{"formula": "GaF3 in the amorphous phase", "case": "top Ga atom (originally bonded to 5 F) carrying 1 C2H5 (the surface has 1 F fewer), surface area of 1.39 nm² per cell", "xc": "r²SCAN+rVV10", "remark": "one site of one small amorphous model", "Ga Bader charge [e]": 1.78, "combined Bader charge of the ligands [e]": -0.19, "Δz of the Ga atom (positive outward) [Å]": 0.12, "shortest Ga–surface bond length [Å]": 1.86, "number of remaining Ga–surface bonds": 4}